Simulation summary

We ran r2SCAN on Ba2RuPdGa6 (R-3m) and found that its σ$_{abs}$/V for a small spherical nanoparticle in water at λ = 400–700 nm is 15 μm²/μm³ and its σ$_{abs}$/V for a small spherical nanoparticle in water at λ = 700–1350 nm is 6.2 μm²/μm³.
When Rb$_3$ScTh$_2$Te$_6$ (#12) is calculated with r2SCAN+rVV10, the E$_{form}$ is -1.4 eV per atom.
When Rb$_2$VI$_4$Cl$_2$ (#12) is calculated with r2SCAN+U+rVV10, the effective electron mass at 23° to the ab-plane normal is 4.1 m0, the electron effective mass along b is 4.9 m0 and the electron effective mass at 4° from [10−1] is 5.1 m0.
When Ag$_2$GeTeO$_6$ (#163) is calculated with r2SCAN, the calculated minimum direct band gap is 0.60 eV and the calculated band gap including spin-orbit coupling is 0.57 eV.
We ran r2SCAN on CaB2C6 (Fmm2) and found that its ratio of bulk to shear moduli (K/G) is 1.56, its speed of longitudinal sound waves is 10.9 km s⁻¹, its transverse acoustic velocity is 6.40 km s⁻¹, its average speed of sound is 7.10 km s⁻¹, its Debye temperature θ$_D$ is 939 K and its minimum phonon thermal conductivity is 2.6 W/(m·K).
We ran r2SCAN on V$_{12}$AuAl$_3$ (#47) and found that its E$_{form}$ is -0.2 eV per atom.
We ran r2SCAN+rVV10 on C$_{13}$H$_{12}$MnN$_8$ (#2) and found that its ΔE$_{hull}$ is 265 meV atom⁻¹, its atomization energy per atom is 4.96 eV per atom and its mass per unit volume is 1.64 g/cm^3.
When LaAu$_2$InSn (#129) is calculated with r2SCAN, the plasma frequency is 4.63 eV, the RMS Fermi velocity is 7.21 ×10⁵ m/s, the ρ$_0$ × λ is 18.2 ×10⁻¹⁶ Ω m², the lowest free-carrier plasma energy is 4.27 eV, the Drude plasma energy (maximum over directions) is 4.79 eV and the product of bulk resistivity and mean free path (ρ$_{0λ}$) along the optimal axis is 16.6 ×10⁻¹⁶ Ω m².
We ran r2SCAN on Ca$_2$ZrO$_4$ (#55) and found that its G-modulus is 73.8 GPa, its E is 187 GPa, its Poisson's coefficient ν is 0.27, its mass per unit volume is 4.22 g/cm^3, its bulk modulus −V(∂P/∂V) is 132 GPa and its universal anisotropy factor A$_U$ is 0.49.
When Ba2AgZn4Ge3 (P-4m2) is calculated with r2SCAN, the bulk elastic modulus is 59 GPa.
When YPdAl3 (P21/m) is calculated with r2SCAN, the imaginary part of the dielectric constant due to interband transitions at 0.5 eV is 50, the imaginary part of the dielectric constant due to interband transitions at 0.75 eV is 42, the imaginary part of the dielectric constant due to interband transitions at 1 eV is 30, the imaginary part of the dielectric constant due to interband transitions at 1.25 eV is 25, the imaginary part of the dielectric constant due to interband transitions at 1.5 eV is 22 and the imaginary part of the dielectric constant due to interband transitions at 2 eV is 23.
When VFePt$_3$ (#15) is calculated with r2SCAN, the D(E$_F$) with spin-orbit interaction is 0.71 per eV per atom and the E$_{coh}$ with spin-orbit coupling is 5.39 eV per atom.
We ran r2SCAN on CaY$_2$Au$_3$In$_3$ (#38) and found that its ε′(633 nm) is -2.1 and its absorptive part ε$_2$ of the complex permittivity for 633 nm light is 23.
We ran r2SCAN on RbPdH (#63) and found that its minimum palladium–hydrogen bond distance d$_{min}$ is 1.73 Å and its minimum rubidium–hydrogen bond distance d$_{min}$ is 2.93 Å.
We ran r2SCAN on YCoRuB2 (I-4m2) and found that its σ$_{abs}$/V for a small spherical nanoparticle in water at λ = 400–700 nm is 17 μm²/μm³ and its σ$_{abs}$/V for a small spherical nanoparticle in water at λ = 700–1350 nm is 7.1 μm²/μm³.
We ran r2SCAN on La$_2$Pd$_5$Ga$_3$ (#72) and found that its density of states at the Fermi energy is 0.54 per eV per atom.
We ran r2SCAN on EuCrO4 (I41/amd) and found that its plasma frequency is 0.95 eV, its RMS Fermi velocity is 0.89 ×10⁵ m/s, its ρ$_0$ × λ is 59.9 ×10⁻¹⁶ Ω m², its lowest free-carrier plasma energy is 0.89 eV, its Drude plasma energy (maximum over directions) is 1.06 eV and its product of bulk resistivity and mean free path (ρ$_{0λ}$) along the optimal axis is 46.8 ×10⁻¹⁶ Ω m².
We ran r2SCAN+U on Sr$_2$CeTaO$_6$ (#14) and found that its Ce 5d orbital occupancy per atom is 1.2, its DOS-weighted average of E − E$_{VBM}$ over occupied Ce 5d states is -5.23 eV, its Ce 4f orbital occupancy per atom is 1.2, its DOS-weighted average of E − E$_{VBM}$ over occupied Ce 4f states is -0.49 eV, its Ta 5d orbital occupancy per atom is 2.3 and its DOS-weighted average of E − E$_{VBM}$ over occupied Ta 5d states is -6.10 eV.
When TiMnPtAl (F-43m) is calculated with r2SCAN, the E$_{form}$ is -0.7 eV per atom.
We ran r2SCAN on SrInPaO$_5$ (#15) and found that its minimum indium–oxygen bond distance d$_{min}$ is 2.04 Å, its minimum protactinium–oxygen bond distance d$_{min}$ is 2.14 Å and its minimum strontium–oxygen bond distance d$_{min}$ is 2.50 Å.
We ran r2SCAN on La$_4$IrSi (#11) and found that its E$_{form}$ is -0.6 eV per atom.
We ran r2SCAN on CsScTe3O8 (P-1) and found that its minimum tellurium–oxygen bond distance d$_{min}$ is 1.86 Å, its minimum scandium–oxygen bond distance d$_{min}$ is 2.09 Å and its minimum cesium–oxygen bond distance d$_{min}$ is 3.04 Å.
When CoV$_2$Se$_4$ (#12) is calculated with r2SCAN, the energy separation to the next valence band of the same spin is 0.10 eV.
When TlAg$_3$S$_2$ (#60) is calculated with r2SCAN, the VB1–VB2 splitting is 0.00 eV.